Computed values

According to bond-order (force field), CdZnTe2 (Pmm2) (+1% biaxial strain in the (001) plane) has an energy relative to the unstrained structure of 1.052 meV per atom and an average in-plane stress (tensile positive) of 0.549 GPa.

At the PET-MAD-S 1.6+D3(BJ) (machine-learned potential) level, SiH (P3̄m1, No. 164) (-1% equibiaxial strain in (0001)) shows an energy relative to the unstrained structure of 1.356 meV per atom and an average in-plane stress (tensile positive) of -1.317 GPa.

According to TPSS, ordered Si₀.₅Sn₀.₅ (P6₃mc, No. 186) (-0.5% equibiaxial strain in (0001)) has an energy relative to the unstrained structure of 0.612 meV per atom and an average in-plane stress (tensile positive) of -0.712 GPa.

According to rigid-ion Morse (force field), SnZrSrBaO₆ (F4̄3m, No. 216) (uniaxial [001] strain of +1.5%) has an energy relative to the unstrained structure of 2.599 meV per atom and a uniaxial tensile stress (negative in compression) of 3.830 GPa.

At the PET-OMat-S (machine-learned potential) level, Ta₄ZrC₅ (C2/m, No. 12) ((001) in-plane biaxial strain of +2.4%, no out-of-plane cell relaxation) shows an energy relative to the unstrained structure of 27.76 meV per atom and an average in-plane stress (tensile positive) of 15.19 GPa.

At the PBE level, VWS₂Te₂ (P3m1, No. 156) (+1.5% equibiaxial strain in (0001)) (remark: doubtful: it includes the strain energy of another functional's geometry) shows an energy relative to the unstrained structure of -10.26 meV per atom.

At the PET-OMAD-S (machine-learned potential) level, Ga3AlO6 (Cm) (-3.6% uniaxial strain along [010]) shows an energy relative to the unstrained structure of 12.67 meV per atom and a uniaxial tensile stress (negative in compression) of -11.10 GPa.

According to LDA, luzonite-type In₀.₇₅Ga₀.₂₅As (P4̄3m, No. 215) (uniaxial [110] strain of -3%) has an energy relative to the unstrained structure of 5.860 meV per atom and a uniaxial tensile stress (negative in compression) of -2.515 GPa.

At the LDA level, matlockite (PbFCl) ((001) in-plane biaxial strain of -2.25%, no out-of-plane cell relaxation) shows an energy relative to the unstrained structure of 10.17 meV per atom and an average in-plane stress (tensile positive) of -3.965 GPa.

According to PBE+D3(BJ), ordered Sn₀.₅Si₀.₅O₂ (F222, No. 22) (-1% equibiaxial strain in (001)) has an energy relative to the unstrained structure of 0.611 meV per atom and an average in-plane stress (tensile positive) of -0.581 GPa.

At the PBE level, CdCa₃F₈ (Cmmm, No. 65) (uniaxial [001] strain of -3%) shows an energy relative to the unstrained structure of 3.641 meV per atom and a uniaxial tensile stress (negative in compression) of -2.588 GPa.

At the PBE+D3(BJ) level, ordered SnS₁.₅Se₀.₅ (P2₁/m, No. 11) (-1.5% equibiaxial strain in (001)) shows an energy relative to the unstrained structure of 4.767 meV per atom and an average in-plane stress (tensile positive) of -2.201 GPa.

According to Stillinger-Weber (force field), Cd4S3Se (R3m) (+2% biaxial strain in the (0001) plane, other dimensions held) has an energy relative to the unstrained structure of 9.082 meV per atom and an average in-plane stress (tensile positive) of 2.751 GPa.

At the PET-MAD-S 1.6 (machine-learned potential) level, ordered Sc₀.₅Al₀.₅N (P4/mmm, No. 123) (-2% equibiaxial strain in (001)) shows an energy relative to the unstrained structure of 12.65 meV per atom and an average in-plane stress (tensile positive) of -10.75 GPa.

At the PBE+D3(BJ) level, 2H-WSe2 (P63/mmc) (-2.25% biaxial strain in the (0001) plane, other dimensions held) shows an energy relative to the unstrained structure of 16.02 meV per atom and an average in-plane stress (tensile positive) of -5.940 GPa.

According to SevenNet-0 (machine-learned potential), Ge2SiN4 (P21/m) (+3% biaxial strain in the (001) plane, other dimensions held) has an energy relative to the unstrained structure of 26.79 meV per atom and an average in-plane stress (tensile positive) of 11.30 GPa.

At the SevenNet-l3i5 (machine-learned potential) level, CrFeSi₂ (P2₁, No. 4) (uniaxial [100] strain of +3%) shows an energy relative to the unstrained structure of 5.236 meV per atom and a uniaxial tensile stress (negative in compression) of 4.768 GPa.

At the PBE level, Zr₃O (R3̄c, No. 167) (under uniaxial strain of +1.5% in the [0001] direction, other dimensions fixed) shows an energy relative to the unstrained structure of 2.612 meV per atom and a uniaxial tensile stress (negative in compression) of 3.117 GPa.

According to PET-OMat-S (machine-learned potential), NiPtTi₂Si₄ (Pm, No. 6) ((001) in-plane biaxial strain of +1%, no out-of-plane cell relaxation) has an energy relative to the unstrained structure of 2.668 meV per atom and an average in-plane stress (tensile positive) of 2.799 GPa.

According to rigid-ion Morse (force field), Sr7CaTi8O24 (Pm-3m) (+0.5% biaxial strain in the (111) plane) has an energy relative to the unstrained structure of 0.701 meV per atom and an average in-plane stress (tensile positive) of 1.853 GPa.

At the PBE level, monoclinic Ga₂O₃ (under uniaxial strain of +2% in the [010] direction, other dimensions fixed) shows an energy relative to the unstrained structure of 3.816 meV per atom and a uniaxial tensile stress (negative in compression) of 5.867 GPa.

At the PBEsol level, NbTaK₂O₆ (Pm, No. 6) (-0.75% equibiaxial strain in (001)) shows an energy relative to the unstrained structure of 1.366 meV per atom and an average in-plane stress (tensile positive) of -2.440 GPa.

According to PET-OMAD-S+D3(BJ) (machine-learned potential), ZrSSe (P3m1, No. 156) (uniaxial [112̄0] strain of -1.2%) has an energy relative to the unstrained structure of 1.138 meV per atom and a uniaxial tensile stress (negative in compression) of -1.364 GPa.

According to MACE-MPA-0 (machine-learned potential), NiFe₂ (C2/m, No. 12) (+1% equibiaxial strain in (001)) has an energy relative to the unstrained structure of 0.968 meV per atom and an average in-plane stress (tensile positive) of 1.268 GPa.